Computed values

SrAg2Zn2 intermetallic in I4/mmm by DFT (r2SCAN) => volume 21.6 Å³ per atom